Simulation summary

When AlCu2S3ScSe (space group P1, #1) is calculated with PET-MAD-S 1.6 (machine-learned potential), the formation energy is -1.1 eV per atom.
When As2SSc3 (space group P-3m1, #164) (under biaxial strain of +3.6% in the (0001) plane) is calculated with PET-OMAD-S (machine-learned potential) (remark: without LO-TO splitting), the highest zone-center phonon is 290 cm⁻¹.
When AgPd2Sc (space group P4/mmm, #123) (using the ScPd2Cu cell parameters) is calculated with DFT (PBEsol), the calculated band gap is 0.0 eV.
We ran r2SCAN meta-GGA on CaS3Sn2 (space group I4/mmm, #139) (+1.5% axial strain along [100] at fixed cross-section) and found that its energy relative to the unstrained cell is 1.459 meV/atom and its uniaxial stress, positive in tension is 1.528 GPa.